Relaxed structures from a DFT study of Ti on Ge's site at the 90° Shockley partial in Ge (Fd-3m)

They can include metastable forms and reference structures, such as a clean host or a free molecule. Learned potentials proposed many of the starting structures, and made any amorphous part.

The defect in the dipole's cell (Ge575Ti, charge -1, net moment 1 μB), relaxed in r2SCAN:
576
Lattice="19.6666 -19.7399 -0.006 21.9507 19.7399 -0.0039 0 0 16.0607" pbc="T T T"
Ge 17.172 -13.573 0.031
Ge 24.104 -13.557 0.037
Ge 19.485 -12.746 0.028
Ge 26.37 -12.686 0.031
Ge 12.451 -10.295 0.023
Ge 7.801 -6.945 0.048
Ge 10.133 -6.042 0.044
Ge 32.077 3.49 0.027
Ge 32.069 6.022 0.028
Ge 34.399 6.936 0.03
Ge 27.414 9.461 0
Ge 29.755 10.29 0.025
Ge 15.836 12.706 0.013
Ge 22.713 12.745 0.027
Ge 18.101 13.576 0.023
Ge 25.025 13.568 0.039
Ge 21.934 -16.856 0.085
Ge 17.262 -16.036 0.063
Ge 10.121 -3.518 0.068
Ge 33.172 -2.979 0.076
Ge 5.277 -2.868 0.103
Ge 39.556 -0.417 0.124
Ge 37.157 0.382 0.121
Ge 36.902 2.854 0.059
Ge 9.038 3.032 0.115
Ge 4.536 3.73 0.093
Ge 17.995 16.029 0.06
Ge 24.921 16.029 0.077
Ge 20.265 16.868 0.072
Ge 2.588 0.423 0.176
Ge 4.942 -0.408 0.254
Ge 32.679 -0.584 0.379
Ge 9.487 0.653 0.545
Ge 11.862 0.67 1.494
Ge 30.367 -0.646 1.58
Ge 16.448 -0.414 1.777
Ge 18.809 0.411 1.849
Ge 29.777 -10.22 1.946
Ge 32.091 -7.083 1.943
Ge 27.529 -6.182 1.935
Ge 20.774 -3.703 1.918
Ge 27.593 -3.744 1.91
Ge 13.731 -3.63 1.9
Ge 29.902 -3.029 1.892
Ge 16.134 -2.864 1.901
Ge 23.105 -2.859 1.918
Ge 23.366 -0.404 1.881
Ge 25.706 0.433 1.862
Ge 19.099 2.864 1.901
Ge 26.061 2.881 1.926
Ge 12.305 3.052 1.867
Ge 21.432 3.708 1.919
Ge 28.46 3.661 1.943
Ge 14.618 3.759 1.884
Ge 14.677 6.2 1.925
Ge 16.979 6.999 1.944
Ge 10.12 7.105 1.942
Ge 12.434 10.243 1.949
Ge 13.665 -13.595 2.046
Ge 20.658 -13.565 2.041
Ge 15.991 -12.751 2.035
Ge 22.951 -12.733 2.037
Ge 15.969 -10.277 2.003
Ge 22.916 -10.277 1.997
Ge 18.298 -9.458 1.994
Ge 11.289 -9.427 2.033
Ge 25.207 -9.433 1.989
Ge 18.334 -6.992 1.956
Ge 25.23 -6.988 1.955
Ge 11.305 -6.916 2.039
Ge 20.664 -6.165 1.952
Ge 34.362 -6.236 2.019
Ge 13.664 -6.117 1.957
Ge 28.537 6.138 1.978
Ge 21.543 6.17 1.951
Ge 30.905 6.913 2.027
Ge 23.874 6.998 1.965
Ge 17.001 9.444 1.976
Ge 30.92 9.425 2.032
Ge 23.908 9.463 1.997
Ge 19.292 10.286 1.989
Ge 26.238 10.283 2.011
Ge 19.253 12.742 2.023
Ge 26.214 12.756 2.043
Ge 21.546 13.573 2.036
Ge 18.467 -16.853 2.076
Ge 20.76 -16.022 2.081
Ge 6.589 -6.145 2.061
Ge 34.301 -3.804 2.062
Ge 6.508 -3.669 2.098
Ge 36.525 -2.883 2.079
Ge 8.827 -2.767 2.114
Ge 40.715 0.421 2.12
Ge 33.372 2.771 2.079
Ge 5.686 2.898 2.112
Ge 35.693 3.67 2.064
Ge 7.907 3.828 2.111
Ge 7.849 6.26 2.05
Ge 21.438 16.03 2.072
Ge 23.729 16.859 2.088
Ge 1.455 -0.418 2.16
Ge 36.145 -0.431 2.216
Ge 6.05 0.446 2.287
Ge 33.754 0.321 2.357
Ge 8.43 -0.323 2.48
Ge 12.928 -0.31 3.579
Ge 29.302 0.313 3.672
Ge 26.894 -0.41 3.809
Ge 15.326 0.427 3.758
Ge 28.636 -7.019 3.945
Ge 30.95 -6.312 3.941
Ge 30.957 -3.912 3.916
Ge 17.284 -3.699 3.916
Ge 24.227 -3.685 3.926
Ge 19.645 -2.875 3.923
Ge 26.545 -2.856 3.909
Ge 12.56 -2.761 3.899
Ge 19.923 -0.419 3.872
Ge 22.272 0.428 3.895
Ge 29.651 2.773 3.923
Ge 15.667 2.875 3.885
Ge 22.562 2.883 3.928
Ge 17.988 3.695 3.91
Ge 24.921 3.711 3.94
Ge 11.256 3.936 3.9
Ge 18.092 6.153 3.946
Ge 11.261 6.338 3.938
Ge 13.576 7.042 3.939
Ge 17.186 -13.559 4.048
Ge 19.497 -12.736 4.044
Ge 26.37 -12.686 4.046
Ge 12.456 -10.286 4.04
Ge 19.465 -10.275 4.007
Ge 26.341 -10.252 4
Ge 14.795 -9.451 4.008
Ge 21.775 -9.445 4
Ge 28.63 -9.438 3.956
Ge 14.826 -6.966 3.97
Ge 21.809 -6.985 3.964
Ge 17.18 -6.166 3.959
Ge 24.12 -6.144 3.958
Ge 32.077 6.049 4.048
Ge 25.028 6.177 3.972
Ge 34.411 6.95 4.049
Ge 20.402 6.995 3.961
Ge 27.381 6.981 3.99
Ge 13.58 9.462 3.959
Ge 20.435 9.455 3.994
Ge 27.413 9.463 4.018
Ge 15.873 10.266 3.988
Ge 22.746 10.285 4.008
Ge 29.756 10.288 4.041
Ge 15.842 12.699 4.023
Ge 22.712 12.747 4.04
Ge 18.11 13.567 4.037
Ge 21.929 -16.856 4.097
Ge 17.288 -16.02 4.081
Ge 24.103 -13.558 4.052
Ge 7.801 -6.947 4.063
Ge 10.133 -6.042 4.059
Ge 10.12 -3.518 4.083
Ge 33.186 -3.02 4.091
Ge 5.275 -2.866 4.117
Ge 39.645 -0.412 4.15
Ge 36.933 2.88 4.084
Ge 9.037 3.032 4.131
Ge 32.094 3.53 4.057
Ge 4.533 3.729 4.107
Ge 25.024 13.57 4.054
Ge 18.013 16.019 4.077
Ge 24.92 16.032 4.091
Ge 20.281 16.865 4.089
Ge 2.573 0.422 4.182
Ge 37.302 0.423 4.178
Ge 4.932 -0.406 4.263
Ge 32.743 -0.637 4.463
Ge 9.485 0.653 4.561
Ge 11.859 0.669 5.51
Ge 30.416 -0.636 5.603
Ge 16.445 -0.414 5.793
Ge 27.539 -6.17 5.949
Ge 20.785 -3.697 5.933
Ge 27.61 -3.729 5.922
Ge 13.73 -3.629 5.916
Ge 29.925 -3.016 5.908
Ge 16.133 -2.863 5.916
Ge 23.121 -2.854 5.932
Ge 23.428 -0.403 5.886
Ge 18.805 0.414 5.868
Ge 25.803 0.419 5.856
Ge 19.098 2.867 5.918
Ge 26.085 2.873 5.936
Ge 12.304 3.051 5.883
Ge 28.488 3.635 5.942
Ge 21.431 3.71 5.936
Ge 14.617 3.76 5.901
Ge 14.676 6.201 5.943
Ge 15.975 -10.271 6.02
Ge 22.921 -10.272 6.013
Ge 29.778 -10.217 5.961
Ge 18.304 -9.452 6.01
Ge 25.212 -9.426 6.004
Ge 32.091 -7.074 5.961
Ge 18.34 -6.987 5.972
Ge 25.239 -6.98 5.97
Ge 34.371 -6.25 6.031
Ge 20.671 -6.16 5.968
Ge 13.664 -6.115 5.973
Ge 28.549 6.122 5.987
Ge 21.542 6.172 5.967
Ge 16.98 6.994 5.958
Ge 23.872 6.999 5.981
Ge 10.119 7.107 5.958
Ge 17.004 9.436 5.989
Ge 23.907 9.465 6.013
Ge 12.433 10.249 5.967
Ge 19.294 10.284 6.006
Ge 26.237 10.285 6.028
Ge 19.258 12.739 6.04
Ge 18.478 -16.848 6.099
Ge 20.768 -16.018 6.099
Ge 13.677 -13.585 6.065
Ge 20.663 -13.56 6.059
Ge 16 -12.743 6.052
Ge 22.956 -12.728 6.054
Ge 11.291 -9.425 6.051
Ge 11.305 -6.914 6.055
Ge 6.587 -6.143 6.075
Ge 34.32 -3.824 6.08
Ge 6.506 -3.667 6.112
Ge 36.541 -2.889 6.086
Ge 8.826 -2.766 6.129
Ge 33.398 2.779 6.088
Ge 5.683 2.898 6.127
Ge 35.711 3.683 6.086
Ge 7.905 3.828 6.126
Ge 7.849 6.261 6.066
Ge 30.911 6.916 6.05
Ge 30.922 9.428 6.05
Ge 26.212 12.758 6.059
Ge 21.55 13.572 6.053
Ge 21.443 16.028 6.092
Ge 23.733 16.86 6.107
Ge 1.476 -0.415 6.19
Ge 36.23 -0.43 6.207
Ge 40.748 0.428 6.162
Ge 33.879 0.344 6.338
Ge 6.042 0.445 6.3
Ge 8.424 -0.323 6.494
Ge 12.925 -0.31 7.594
Ge 29.378 0.325 7.733
Ge 26.949 -0.408 7.847
Ge 15.323 0.426 7.772
Ge 30.985 -3.878 7.939
Ge 17.287 -3.698 7.93
Ge 24.24 -3.68 7.942
Ge 19.648 -2.872 7.935
Ge 12.559 -2.761 7.914
Ge 26.563 -2.849 7.927
Ge 19.939 -0.418 7.877
Ge 22.299 0.425 7.894
Ge 29.673 2.788 7.946
Ge 15.667 2.873 7.899
Ge 22.571 2.882 7.938
Ge 17.986 3.698 7.927
Ge 24.933 3.704 7.947
Ge 11.255 3.937 7.915
Ge 19.467 -10.273 8.023
Ge 26.345 -10.245 8.016
Ge 14.797 -9.45 8.024
Ge 21.779 -9.443 8.016
Ge 28.635 -9.428 7.971
Ge 14.828 -6.965 7.985
Ge 21.815 -6.982 7.98
Ge 28.645 -7.006 7.96
Ge 30.956 -6.287 7.96
Ge 17.182 -6.164 7.974
Ge 24.127 -6.139 7.974
Ge 18.091 6.157 7.964
Ge 25.032 6.172 7.983
Ge 11.26 6.339 7.954
Ge 13.573 7.047 7.956
Ge 20.402 6.996 7.977
Ge 27.386 6.969 7.998
Ge 13.576 9.469 7.978
Ge 20.435 9.456 8.011
Ge 27.415 9.456 8.03
Ge 15.877 10.254 8
Ge 22.745 10.286 8.024
Ge 15.852 12.681 8.031
Ge 21.933 -16.853 8.118
Ge 17.287 -16.022 8.101
Ge 17.187 -13.56 8.067
Ge 24.106 -13.554 8.068
Ge 19.498 -12.736 8.061
Ge 26.372 -12.681 8.062
Ge 12.458 -10.285 8.056
Ge 7.798 -6.942 8.077
Ge 10.132 -6.041 8.075
Ge 10.119 -3.517 8.098
Ge 33.223 -3.001 8.094
Ge 5.276 -2.867 8.135
Ge 36.933 2.872 8.109
Ge 9.036 3.032 8.146
Ge 32.115 3.513 8.084
Ge 4.536 3.732 8.125
Ge 32.087 6.038 8.063
Ge 34.415 6.95 8.066
Ge 29.753 10.294 8.054
Ge 22.712 12.747 8.059
Ge 18.113 13.567 8.052
Ge 25.023 13.571 8.071
Ge 18.014 16.018 8.095
Ge 24.92 16.032 8.11
Ge 20.282 16.865 8.106
Ge 39.644 -0.411 8.176
Ge 2.583 0.425 8.21
Ge 37.299 0.413 8.218
Ge 4.937 -0.407 8.286
Ge 32.897 -0.592 8.418
Ge 9.481 0.653 8.575
Ge 11.857 0.669 9.525
Ge 30.543 -0.589 9.686
Ge 16.448 -0.414 9.803
Ge 20.784 -3.699 9.946
Ge 27.626 -3.715 9.943
Ge 13.731 -3.629 9.93
Ge 29.944 -2.976 9.934
Ge 16.134 -2.863 9.929
Ge 23.119 -2.854 9.943
Ge 23.425 -0.403 9.899
Ge 18.809 0.413 9.872
Ge 25.8 0.418 9.868
Ge 19.1 2.866 9.93
Ge 12.304 3.051 9.897
Ge 21.433 3.709 9.945
Ge 14.617 3.757 9.914
Ge 15.971 -10.278 10.035
Ge 22.924 -10.269 10.029
Ge 29.777 -10.215 9.976
Ge 18.3 -9.456 10.025
Ge 25.216 -9.42 10.02
Ge 32.089 -7.061 9.98
Ge 18.338 -6.99 9.987
Ge 25.246 -6.973 9.986
Ge 34.381 -6.28 10.037
Ge 20.669 -6.162 9.982
Ge 27.549 -6.157 9.965
Ge 13.664 -6.115 9.988
Ge 26.087 2.871 9.95
Ge 28.489 3.632 9.962
Ge 28.549 6.12 10.003
Ge 14.677 6.198 9.955
Ge 21.543 6.171 9.981
Ge 16.979 6.998 9.977
Ge 23.874 6.997 9.992
Ge 10.12 7.109 9.973
Ge 17.002 9.443 10.012
Ge 23.908 9.463 10.027
Ge 12.428 10.259 9.987
Ge 19.293 10.286 10.022
Ge 26.238 10.282 10.04
Ge 18.474 -16.851 10.12
Ge 20.766 -16.019 10.118
Ge 13.668 -13.605 10.081
Ge 20.663 -13.561 10.076
Ge 15.991 -12.753 10.069
Ge 22.956 -12.727 10.07
Ge 11.29 -9.424 10.065
Ge 11.305 -6.914 10.069
Ge 6.588 -6.144 10.092
Ge 34.328 -3.868 10.073
Ge 6.507 -3.668 10.13
Ge 36.534 -2.888 10.1
Ge 8.826 -2.767 10.145
Ge 33.39 2.7 10.112
Ge 5.685 2.899 10.144
Ge 35.688 3.656 10.106
Ge 7.907 3.83 10.142
Ge 7.85 6.262 10.081
Ge 30.906 6.925 10.053
Ge 30.92 9.432 10.058
Ge 19.254 12.741 10.059
Ge 26.213 12.755 10.073
Ge 21.547 13.573 10.071
Ge 21.439 16.029 10.112
Ge 23.729 16.86 10.125
Ge 1.469 -0.415 10.212
Ge 36.183 -0.431 10.229
Ge 40.737 0.424 10.192
Ge 6.046 0.446 10.32
Ge 8.427 -0.323 10.512
Ge 33.811 0.237 10.516
Ge 12.928 -0.31 11.607
Ge 29.274 0.307 11.785
Ge 15.327 0.426 11.785
Ge 17.284 -3.7 11.944
Ge 19.645 -2.875 11.947
Ge 26.547 -2.875 11.949
Ge 12.56 -2.761 11.929
Ge 19.926 -0.42 11.887
Ge 26.886 -0.434 11.88
Ge 22.277 0.427 11.897
Ge 15.668 2.873 11.913
Ge 17.988 3.696 11.94
Ge 11.256 3.937 11.93
Ge 19.461 -10.28 12.038
Ge 26.352 -10.236 12.032
Ge 14.793 -9.453 12.038
Ge 21.773 -9.448 12.031
Ge 28.645 -9.413 11.987
Ge 14.826 -6.968 11.999
Ge 21.809 -6.987 11.994
Ge 28.657 -6.984 11.978
Ge 17.179 -6.167 11.988
Ge 30.973 -6.247 11.986
Ge 24.12 -6.146 11.989
Ge 31.016 -3.816 11.974
Ge 24.224 -3.688 11.956
Ti 31.944 -0.814 12.043
Ge 29.658 2.771 11.969
Ge 22.566 2.882 11.95
Ge 24.926 3.707 11.956
Ge 18.092 6.155 11.979
Ge 25.03 6.174 11.996
Ge 11.261 6.339 11.968
Ge 13.576 7.042 11.967
Ge 20.403 6.995 11.992
Ge 27.384 6.975 12.01
Ge 13.58 9.462 11.987
Ge 20.434 9.456 12.027
Ge 27.414 9.459 12.044
Ge 15.873 10.267 12.025
Ge 22.746 10.285 12.038
Ge 21.934 -16.853 12.134
Ge 17.27 -16.034 12.118
Ge 17.177 -13.571 12.082
Ge 24.108 -13.551 12.084
Ge 19.489 -12.742 12.076
Ge 26.376 -12.675 12.077
Ge 12.455 -10.29 12.07
Ge 7.8 -6.946 12.093
Ge 10.132 -6.042 12.09
Ge 10.121 -3.518 12.113
Ge 33.319 -2.923 12.069
Ge 36.918 2.845 12.122
Ge 32.097 3.538 12.069
Ge 4.538 3.734 12.14
Ge 32.068 6.052 12.064
Ge 34.403 6.944 12.076
Ge 29.755 10.289 12.07
Ge 15.841 12.7 12.066
Ge 22.711 12.747 12.074
Ge 18.107 13.571 12.071
Ge 25.023 13.569 12.086
Ge 18 16.022 12.114
Ge 24.919 16.031 12.126
Ge 20.271 16.865 12.124
Ge 5.275 -2.867 12.151
Ge 39.617 -0.415 12.203
Ge 2.58 0.424 12.229
Ge 9.038 3.032 12.161
Ge 4.936 -0.407 12.303
Ge 37.25 0.38 12.25
Ge 9.487 0.653 12.59
Ge 11.862 0.67 13.54
Ge 16.447 -0.414 13.819
Ge 13.731 -3.63 13.945
Ge 16.134 -2.864 13.944
Ge 30.285 -0.524 13.941
Ge 23.382 -0.406 13.906
Ge 18.807 0.412 13.888
Ge 25.734 0.43 13.875
Ge 19.099 2.865 13.945
Ge 12.306 3.051 13.912
Ge 14.619 3.757 13.929
Ge 15.961 -10.291 14.049
Ge 22.918 -10.276 14.043
Ge 29.777 -10.217 13.99
Ge 18.292 -9.465 14.039
Ge 25.209 -9.429 14.035
Ge 32.09 -7.077 13.99
Ge 18.331 -6.997 14.001
Ge 25.234 -6.984 14.002
Ge 20.662 -6.168 13.996
Ge 27.535 -6.175 13.986
Ge 13.663 -6.116 14.002
Ge 20.774 -3.704 13.961
Ge 27.608 -3.738 13.962
Ge 29.909 -2.967 13.976
Ge 23.107 -2.86 13.959
Ge 26.07 2.878 13.964
Ge 28.47 3.646 13.969
Ge 21.432 3.708 13.96
Ge 28.543 6.129 14.016
Ge 14.678 6.198 13.97
Ge 21.543 6.17 13.995
Ge 16.98 6.997 13.992
Ge 23.874 6.998 14.007
Ge 10.12 7.108 13.987
Ge 17.002 9.442 14.027
Ge 23.908 9.464 14.042
Ge 12.431 10.247 13.99
Ge 19.292 10.287 14.038
Ge 18.471 -16.855 14.13
Ge 20.762 -16.021 14.131
Ge 13.643 -13.632 14.09
Ge 20.659 -13.565 14.089
Ge 15.972 -12.771 14.08
Ge 22.952 -12.731 14.084
Ge 11.289 -9.427 14.079
Ge 11.304 -6.915 14.085
Ge 34.356 -6.232 14.067
Ge 6.589 -6.145 14.106
Ge 34.3 -3.802 14.114
Ge 6.509 -3.669 14.144
Ge 36.519 -2.862 14.115
Ge 33.382 0.152 14.071
Ge 33.312 2.682 14.088
Ge 35.642 3.619 14.106
Ge 7.85 6.261 14.095
Ge 30.906 6.915 14.073
Ge 30.92 9.426 14.079
Ge 26.238 10.282 14.055
Ge 19.252 12.743 14.074
Ge 26.213 12.755 14.088
Ge 21.546 13.571 14.086
Ge 21.435 16.028 14.124
Ge 23.727 16.858 14.14
Ge 8.828 -2.767 14.16
Ge 1.464 -0.417 14.23
Ge 35.951 -0.44 14.194
Ge 40.728 0.421 14.204
Ge 5.687 2.898 14.158
Ge 7.908 3.829 14.156
Ge 6.051 0.446 14.333
Ge 8.43 -0.324 14.525
Ge 12.93 -0.31 15.624
Ge 15.328 0.426 15.802
Ge 12.561 -2.761 15.944
Ge 19.922 -0.421 15.907
Ge 26.766 -0.417 15.898
Ge 22.271 0.428 15.922
Ge 29.099 0.368 15.856
Ge 15.669 2.873 15.929
Ge 11.256 3.937 15.945
Ge 26.34 -10.252 16.046
Ge 21.769 -9.452 16.045
Ge 28.63 -9.44 16.002
Ge 14.824 -6.97 16.014
Ge 21.802 -6.991 16.01
Ge 28.635 -7.022 15.993
Ge 30.948 -6.314 15.99
Ge 17.177 -6.169 16.004
Ge 24.111 -6.151 16.004
Ge 30.962 -3.913 15.972
Ge 17.282 -3.701 15.96
Ge 24.213 -3.694 15.973
Ge 19.642 -2.877 15.965
Ge 26.528 -2.872 15.96
Ge 29.609 2.797 15.992
Ge 22.562 2.882 15.968
Ge 17.989 3.695 15.956
Ge 24.921 3.711 15.977
Ge 18.093 6.154 15.994
Ge 25.028 6.177 16.013
Ge 11.261 6.339 15.982
Ge 13.576 7.044 15.981
Ge 20.403 6.994 16.007
Ge 27.381 6.978 16.028
Ge 13.578 9.464 16
Ge 20.435 9.455 16.041
Ge 15.869 10.271 16.035
Ge 19.458 -10.283 16.052
Ge 14.79 -9.457 16.052
Ge 22.747 10.283 16.054
